First-principles data

| Formula | Space group | System | Method | Remark | Result |
|---|---|---|---|---|---|
| Mo3Al | Pm-3n, cubic | Al randomly substituted for Mo, 16% of Mo sites, equivalent to 12.0 per 100 total lattice sites | PBEsol | - | root-mean-square displacement of atoms from their ideal lattice positions 0.05 angstrom; largest principal strain against the perfect crystal at equal volume (in any cell, uncertain by up to 2 points) 0.3 % |
| *MoO2Br2 + *SiCl3 → *MoO2Br + *SiBrCl3 on Si-terminated Mo3Si(110) | - | - | rev-vdW-DF2 | this method puts whole depositions too far uphill; an adsorbed state has a lower form, perhaps behind a barrier | ΔE_rxn (species adsorbed separately) 1.42 eV |
| amorphous SiO2 with 4.1 Si-CH3 per nm² | - | surface Si atom (bonded to 3 O, and to O of the adsorbate; 1.5 Å below the adsorbate-free surface's top heavy atom) beside reacted EtCOOH (turned into C4H9O2 (with CH3 from the slab, on Si)), coverage 0.69 per nm² | r²SCAN on r²SCAN+rVV10 geometries | one small patch, and a learned potential made the glass; other products may be lower | Si Bader charge (ground state) 3.21 e; Bader charge on core-ionised Si, counting the hole's positive charge 3.43 e |
| SiH* dissociation to H* and Si* on the Ru(10-11) surface | - | - | r²SCAN+rVV10//rev-vdW-DF2 | not checked against measurements | ΔE_rxn (species adsorbed separately) -0.42 eV |